Computed values

amorphous SiO₂ with an areal OH density of 4.1 groups/nm², reaction O-SiMe2(NMe2)* + H2O → O-SiMe2(OH)* + HNMe2 (co-reactant's ligand exchange; following O-H* + SiMe2(NMe2)2 → O-SiMe2(NMe2)* + HNMe2; the grafted Si is bonded to one O of the surface), A = 1.45 nm² per surface cell by ωB97M-V//r²SCAN+rVV10 with a CCSD(T) cluster correction (remark: r2SCAN+rVV10 missed its lab check on barriers; a higher saddle may lie on the way; one patch of a glass that a learned potential made; the saddle covers only a later part of the step) -> activation barrier relative to the adsorbed state 0.67 eV, energy of the transition state above the separated reactants 0.15 eV, energy barrier of the reverse surface reaction, from adsorbed products 0.92 eV, overall barrier height, largest energy difference between any state and a later, higher one, counting desorption 0.69 eV
hydrogenated amorphous silicon, with 10% H (modelled as H12Si108), reaction Si-H + H2 → Si-H + H2 of one molecule with one Si-H bond, at one 1.5 Å bond picked as typical, with the attacked Si bonded to H at 1.50, Si at 2.33, Si at 2.35 and Si at 2.48 Å, and the leaving H to 1 Si by r²SCAN+rVV10 (remark: barely checked against measurements; a learned potential made the glass; other bonds change too; probably about 0.2 eV too low, to judge by coupled cluster on molecules) -> reaction barrier measured from the molecule's most stable state beside the bond 2.25 eV
Si(110) surface with its remaining dangling bonds terminated by H, reaction Cl* + H* → HCl(g) (recombinative desorption) at two bonded surface atoms (Si-Cl and Ge-H), A = 1.25 nm² per surface cell by HSE06-D3(BJ)//r²SCAN+rVV10 with a ωB97M-V cluster correction (remark: r2SCAN+rVV10 missed its lab check on barriers) -> Ea 2.55 eV, energy barrier of the reverse surface reaction, from adsorbed products 0.13 eV, overall barrier height, largest energy difference between any state and a later, higher one, counting desorption 2.75 eV
fluorinated rutile SnO2(110), with 9.3 F per nm², ligand transfer F* + SiCl4 → Cl* + SiFCl3, which hands Cl to a top Sn atom (originally bonded to 5 O and 1 F), 1.29 nm² cell by HSE06-D3(BJ)//r²SCAN+rVV10 (remark: r2SCAN+rVV10 missed its lab check on barriers; sensitive to the slab's thickness) -> activation barrier relative to the adsorbed state 1.24 eV, ΔETS (relative to the separated reactants) 0.72 eV, transition-state energy relative to the adsorbed products 2.01 eV, maximum energy climb along the path through desorption, from any state to a later one 1.24 eV
bare β-Si3N4(0001), etch step *Si + *NH2 + HCl(g) → *Si-Cl + NH3(g) (HCl turning NH2 into NH3; once the site has reacted with 2 HCl), 1.50 nm² cell by r²SCAN+rVV10 (remark: not checked against measurements; the surface is metastable, as it has a lower form) -> activation barrier relative to the adsorbed reactants 0.55 eV, ΔETS vs. isolated reactants -0.19 eV, backward activation energy Ea,b (adsorbed products as reference) 2.04 eV, overall activation barrier including desorption (largest uphill energy difference from any state to a later one) 2.20 eV
Ge(111), with one H on each top Ge atom, reaction Ge-H* + Hf(NMe2)4 → Ge-Hf(NMe2)3* + HNMe2 (ligand exchange on a hydrogen-ended surface), 1.25 nm² cell by rev-vdW-DF2//r²SCAN+rVV10 (remark: not checked against measurements) -> activation barrier relative to the adsorbed state 0.28 eV, energy of the transition state above the separated reactants -0.24 eV, energy barrier of the reverse surface reaction, from adsorbed products 0.55 eV, overall barrier height, largest energy difference between any state and a later, higher one, counting desorption 0.37 eV
amorphous HfO2 with 6.7 OH per nm², carrying the product of MoCl5 → MoCl4* + Cl*, reaction MoCl4* + H2 → MoHCl3* + HCl, 1.19 nm² cell by rev-vdW-DF2//r²SCAN+rVV10 (remark: not checked against measurements; one patch of a glass that a learned potential made) -> activation energy from the adsorbed state 1.11 eV, saddle-point energy relative to the isolated reactants 1.08 eV, reaction energy with the products still adsorbed, referenced to the separated reactants 0.89 eV, E(separated products) − E(separated reactants) 1.31 eV, ΔE_rxn (separated reactants → separated products, surface annealed) 1.14 eV, energy cost of desorbing the volatile by-product 0.42 eV
Si(111), with one H on each top Si atom, etch step (*Si)3SiH + CF2(g) → (*Si)2SiH-CF2-*Si (CF2 inserting into the Si-Si back bond), 1.15 nm² cell by HSE06-D3(BJ)//r²SCAN+rVV10 (remark: r2SCAN+rVV10 missed its lab check on barriers) -> activation barrier relative to the adsorbed state 0.65 eV, ΔETS (relative to the separated reactants) 0.54 eV, activation energy of the reverse reaction 1.66 eV, maximum energy climb along the reaction path, from any state to a later one 0.65 eV